transition-state theory on r2SCAN+rVV10 predicts that the reaction N-[C6H12BO2]* + MoCl5 → N-MoCl4* + [C6H12BO2]Cl at a full inhibitor layer of pinacolborane (bound by HBpin + H* → BC6H12O2* + H2; 1.7 per nm²) on amorphous Si3N4 surface with 4.3 NH2 nm⁻² and 4.3 NH nm⁻² (10 Pa gas pressure, 1.16 nm² cell) (remark: not checked against measurements; its edge-sharing tetrahedra may be unusually reactive; one patch of a glass that a learned potential made; the slab has a lower form; with estimated vibrations) has a log10 of net reaction events per site per second at 250 °C, disregarding competing reactions of -13.3, a log10 of net reaction events per site per second at 400 °C, disregarding competing reactions of -10.6 and a log10 of net reaction events per site per second at 550 °C, disregarding competing reactions of -8.8.
transition-state theory on rev-vdW-DF2//r2SCAN+rVV10 predicts that the reaction O-H* + RuCpEt(CO)2 → O-RuEt(CO)2* + CpH (RuCpEt(CO)2 = dicarbonyl(cyclopentadienyl)(ethyl)ruthenium) at a full inhibitor layer of (dimethylamino)trimethylsilane (bound by SiMe3(NMe2) + H* → SiC3H9* + C2H7N; 0.7 per nm²) on SiOCH model surface of methylated a-SiO2 (2.8 Si-CH3/nm², 1.4 OH/nm²) (10 Pa gas pressure, 1.45 nm² cell) (remark: not checked against measurements; one patch of a glass that a learned potential made; the slab may have a lower form; with estimated vibrations) has a log10 of net reaction events per site per second at 150 °C, disregarding competing reactions of -15.0, a log10 of net reaction events per site per second at 250 °C, disregarding competing reactions of -12.0 and a log10 of net reaction events per site per second at 350 °C, disregarding competing reactions of -10.3.
transition-state theory on rev-vdW-DF2//r2SCAN+rVV10 gives the reaction [C4H9O3P]H* + MoF6 → [C4H9O3P]MoF5* + HF at a full inhibitor layer of butylphosphonic acid (bound by BuPO3H2 + OH* → PC4H10O3* + H2O; 5.4 per nm²), less one molecule per cell, on amorphous Al2O3 with 7.2 OH per nm² (1.11 nm² cell, gas at 10 Pa) (remark: not checked against measurements; from a constrained structure, not a true saddle; one patch of a glass that a learned potential made; the reference layer relaxed to a lower form; the slab has a lower form; with estimated vibrations) a log10 of net reaction events per site per second at 250 °C, disregarding competing reactions of -2.4, a log10 of net reaction events per site per second at 400 °C, disregarding competing reactions of -2.2 and a log10 of net reaction events per site per second at 550 °C, disregarding competing reactions of -2.1.
transition-state theory on r2SCAN+rVV10 predicts that the reaction MoOCl4 → MoOCl3* + Cl* at a full inhibitor layer of butylphosphonic acid (bound by BuPO3H2 → PC4H10O3* + ½ H2; 5.6 per nm²) on clean (100) surface of TiN (10 Pa gas pressure, 1.78 nm² cell) (remark: not checked against measurements; a surface atom is drawn up, over an unknown barrier; each molecule is taken to wait as the bound ion; from a constrained structure, not a true saddle; its electronic state is in doubt; the adsorbed precursor is ionized, so this holds only at about one per cell; the final products' energy is unknown; with estimated vibrations) has a log10 of net reaction events per site per second at 250 °C, disregarding competing reactions of -47.3, a log10 of net reaction events per site per second at 400 °C, disregarding competing reactions of -36.7 and a log10 of net reaction events per site per second at 550 °C, disregarding competing reactions of -30.3.
transition-state theory on HSE06-D3(BJ)//r2SCAN+rVV10 gives the reaction O-H* + Ru(tmm)(CO)3 → O-Ru(CO)3(tmm·H)* (Ru(tmm)(CO)3 = tricarbonyl(trimethylenemethane)ruthenium) at a full inhibitor layer of aniline (bound by aniline + OH* → C6H6N* + H2O; 4.2 per nm²) on Cu2O(100) with 5.6 bridging OH per 100 Å² (model for the native oxide on copper) (10 Pa gas pressure, 1.43 nm² cell) (remark: not checked against measurements; from a constrained structure, not a true saddle; the final products' energy is unknown; with estimated vibrations) a log10 of net reaction events per site per second at 150 °C, disregarding competing reactions of -48.7, a log10 of net reaction events per site per second at 250 °C, disregarding competing reactions of -39.5 and a log10 of net reaction events per site per second at 350 °C, disregarding competing reactions of -33.3.
transition-state theory on HSE06-D3(BJ)//r2SCAN+rVV10 gives the reaction O-H* + MoCl5 → O-MoCl4* + HCl at a full inhibitor layer of aniline (bound by aniline + OH* → C6H6N* + H2O; 2.7 per nm²), less one molecule per cell, on amorphous TiO2 surface with an OH density of 4.1 nm⁻² (10 Pa gas pressure, 1.46 nm² cell) (remark: not checked against measurements; from a constrained structure, not a true saddle; one patch of a glass that a learned potential made; the products lie above the transition state; with estimated vibrations) a log10 of net reaction events per site per second at 250 °C, disregarding competing reactions of 4.1, a log10 of net reaction events per site per second at 400 °C, disregarding competing reactions of 4.1 and a log10 of net reaction events per site per second at 550 °C, disregarding competing reactions of 4.0.
transition-state theory on rev-vdW-DF2//r2SCAN+rVV10 predicts that the reaction O-H* + Hf(NEtMe)4 → O-Hf(NEtMe)3* + HNEtMe (Hf(NEtMe)4 = tetrakis(ethylmethylamido)hafnium) at a full inhibitor layer of acetylacetone (enol) (bound by Hacac + OH* → C5H7O2* + H2O; 3.3 per nm²) on amorphous HfO2 surface with an OH density of 6.7 nm⁻² (10 Pa gas pressure, 1.19 nm² cell) (remark: not checked against measurements; a surface atom is drawn up, over an unknown barrier; an unconfirmed saddle; crowded by its periodic images; one patch of a glass that a learned potential made; with estimated vibrations) has a log10 of net reaction events per site per second at 150 °C, disregarding competing reactions of -23.9, a log10 of net reaction events per site per second at 250 °C, disregarding competing reactions of -20.7 and a log10 of net reaction events per site per second at 350 °C, disregarding competing reactions of -18.6.
transition-state theory on r2SCAN+rVV10 predicts that the reaction SiH(NMe2)3 → Si(NMe2)3* + H* (SiH(NMe2)3 = tris(dimethylamino)silane) at a full inhibitor layer of (dimethylamino)trimethylsilane (bound by SiMe3(NMe2) → SiC5H14N* + ½ H2; 1.9 per nm²), less one molecule per cell, on clean Ru(0001) (10 Pa gas pressure, 1.57 nm² cell) (remark: not checked against measurements; assumes that the H is carried off; with estimated vibrations) has a log10 of net reaction events per site per second at 150 °C, disregarding competing reactions of 4.3, a log10 of net reaction events per site per second at 250 °C, disregarding competing reactions of 4.3 and a log10 of net reaction events per site per second at 350 °C, disregarding competing reactions of 4.2.
transition-state theory on r2SCAN+rVV10 predicts that the reaction AlMe3 → AlMe2* + Me* (AlMe3 = trimethylaluminium) at a full inhibitor layer of butanethiol (bound by BuSH → C4H9S* + ½ H2; 6.1 per nm²) on clean Cu(111) (10 Pa gas pressure, 1.48 nm² cell) (remark: not checked against measurements; a higher saddle may lie on the way; no saddle was found; the inhibitors move aside, over an unknown barrier; the product can fall back, so it assumes a further step that takes 1 s; the products lie above the transition state; with estimated vibrations) has a log10 of net reaction events per site per second at 150 °C, disregarding competing reactions of -43.8, a log10 of net reaction events per site per second at 250 °C, disregarding competing reactions of -37.9 and a log10 of net reaction events per site per second at 350 °C, disregarding competing reactions of -33.8.
transition-state theory on optB88-vdW//r2SCAN+rVV10 predicts that the reaction [C2H3O2]* + Ru(tmm)(CO)3 → [C2H3O2]Ru(tmm)(CO)2* + CO (Ru(tmm)(CO)3 = tricarbonyl(trimethylenemethane)ruthenium) at a full inhibitor layer of acetic acid (bound by AcOH → C2H3O2* + ½ H2; 6.8 per nm²) on clean Co(0001) (10 Pa gas pressure, 1.47 nm² cell) (remark: not checked against measurements; from a constrained structure, not a true saddle; the separated products may be too high; with estimated vibrations) has a log10 of net reaction events per site per second at 150 °C, disregarding competing reactions of -17.6, a log10 of net reaction events per site per second at 250 °C, disregarding competing reactions of -14.5 and a log10 of net reaction events per site per second at 350 °C, disregarding competing reactions of -12.3.
transition-state theory on rev-vdW-DF2//r2SCAN+rVV10 predicts that the reaction [C6H13S]* + Mo(CO)6 → [C6H13S]Mo(CO)5* + CO at a full inhibitor layer of hexanethiol (bound by HexSH → C6H13S* + ½ H2; 6.1 per nm²) on clean W(110) (10 Pa gas pressure, 1.48 nm² cell) (remark: not checked against measurements; a higher saddle may lie on the way; from a constrained structure, not a true saddle; other bonds change too; the separated products may be too high; the top may be a constrained point on the way into the layer; with estimated vibrations) has a log10 of net reaction events per site per second at 150 °C, disregarding competing reactions of -33.9, a log10 of net reaction events per site per second at 250 °C, disregarding competing reactions of -27.9 and a log10 of net reaction events per site per second at 350 °C, disregarding competing reactions of -23.8.
transition-state theory on r2SCAN+rVV10 predicts that the reaction MoOCl4 → MoOCl3* + Cl* at a full inhibitor layer of trimethoxy(propyl)silane (bound by Si(nPr)(OMe)3 → SiC5H13O2* + CH2O* + ½ H2; 2.0 per nm²) on clean Mo(110) (10 Pa gas pressure, 1.54 nm² cell) (remark: not checked against measurements; an unconfirmed saddle; the inhibitors move aside, over an unknown barrier; the product can fall back, so it assumes a further step that takes 1 s; with estimated vibrations) has a log10 of net reaction events per site per second at 250 °C, disregarding competing reactions of 0.5, a log10 of net reaction events per site per second at 400 °C, disregarding competing reactions of 0.4 and a log10 of net reaction events per site per second at 550 °C, disregarding competing reactions of 0.3.
transition-state theory on rev-vdW-DF2//r2SCAN+rVV10 predicts that the reaction Ru(tmm)(CO)3 → Ru(tmm)(CO)2* + CO* (with further changes of bonds; Ru(tmm)(CO)3 = tricarbonyl(trimethylenemethane)ruthenium) on bare NiSi(010) surface, indexed in Pnma with b as the shortest axis (10 Pa gas pressure, 1.13 nm² cell) (remark: this method missed its lab check on sticking probabilities; a lower, reacted state exists; other bonds change too; the adsorbed molecule has a nearly broken bond; the product can fall back, so it assumes a further step that takes 1 s; the slab has a lower form) has a log10 of net reaction events per site per second at 150 °C, disregarding competing reactions of 2.7, a log10 of net reaction events per site per second at 250 °C, disregarding competing reactions of 1.4, a log10 of net reaction events per site per second at 350 °C, disregarding competing reactions of -1.3 and a log10 of net reaction events per site per second at 450 °C, disregarding competing reactions of -3.3.
transition-state theory on r2SCAN+rVV10 gives the reaction O-H* + Ru(tmm)(CO)3 → O-Ru(CO)3(tmm·H)* (Ru(tmm)(CO)3 = tricarbonyl(trimethylenemethane)ruthenium) at a full inhibitor layer of butanethiol (bound by BuSH + OH* → C4H9S* + H2O; 3.0 per nm²) on hydroxylated monoclinic ZrO2(-111), with 4.5 bridging OH per nm² (1.33 nm² cell, gas at 10 Pa) (remark: not checked against measurements; other bonds change too; the product can fall back, so it assumes a further step that takes 1 s; with estimated vibrations) a log10 of net reaction events per site per second at 150 °C, disregarding competing reactions of -12.7, a log10 of net reaction events per site per second at 250 °C, disregarding competing reactions of -12.9 and a log10 of net reaction events per site per second at 350 °C, disregarding competing reactions of -13.0.
transition-state theory on r2SCAN+rVV10 gives the reaction O-H* + MoCl5 → O-MoCl4* + HCl at a full inhibitor layer of (dimethylamino)trimethylsilane (bound by SiMe3(NMe2) + H* → SiC3H9* + C2H7N; 3.9 per nm²), less one molecule per cell, on amorphous Ta2O5 surface with an OH density of 4.7 nm⁻² (10 Pa gas pressure, 1.27 nm² cell) (remark: not checked against measurements; a product has no bond to the surface, and might desorb; a surface atom is drawn up, over an unknown barrier; from a constrained structure, not a true saddle; one patch of a glass that a learned potential made; the slab has a lower form; the true top may be higher; with estimated vibrations) a log10 of net reaction events per site per second at 250 °C, disregarding competing reactions of -9.0, a log10 of net reaction events per site per second at 400 °C, disregarding competing reactions of -7.1 and a log10 of net reaction events per site per second at 550 °C, disregarding competing reactions of -5.9.